[HSE] (10-10) hexagonal Mn3Hf2Ge surface (P6_3/mmc), d_slab = 8.5 Å (remark: doubtful: the result may owe much to the strain of another method's geometry): WF = 3.87 eV